Calculations on Ni2Cu2Ga in C2/m with r2SCAN yield a Ga 4p PDOS per atom integrated over occupied states of 2.7 and a normalized first moment of the occupied Ga 4p projected density of states about EF of -4.26 eV.
With r²SCAN+rVV10, we obtain for Tl3Pm2ErTe6 in C2/m an avg. Bader charge (Tl) of 0.50 e, an avg. Bader charge (Pm) of 1.74 e, an avg. Bader charge (Er) of 1.78 e and an avg. Bader charge (Te) of -1.13 e.
Calculations on Nb3Rh4Cu in Pmma with r2SCAN yield a principal EFG component Vzz at the Cu site of -1.67 ×10²¹ V/m², a ηQ(Cu) of 0.46, an unsigned quadrupole coupling constant (QCC) of Cu of 8.87 MHz and a highest zero-field quadrupole resonance frequency of the Cu nuclei of 4.59 MHz.
Calculations on DyNi2Ge2 in I4/mmm with r2SCAN yield a shear modulus G of 54.8 GPa, an elastic modulus (E) of 144 GPa, a transverse contraction ratio of 0.32, a ρ of 8.93 g/cm³, a hydrostatic bulk modulus of 132 GPa and a universal anisotropy index A^U of 0.20.
Calculations on Y2CuN in Cmcm with r2SCAN yield a 400–700 nm absorption cross section per volume of a sphere in water in the small-particle limit of 18 μm²/μm³ and a 700–1350 nm absorption cross section per volume of a sphere in water in the small-particle limit of 7.5 μm²/μm³.
Calculations on Ba2LaCu5S6 in C2/m with r2SCAN yield a hull distance of 5 meV/atom, a cohesive energy of 4.53 eV atom⁻¹ and a ρ of 5.25 g/cm³.
Calculations on Ca5Pa3N8 in R-3m with r2SCAN yield a dNN(Pa–N) of 2.32 Å and a dNN(Ca–N) of 2.49 Å.
With r²SCAN+SOC, we obtain for Na3Sr3SbP2 in P-62m a r2SCAN band gap with spin-orbit coupling of 1.34 eV.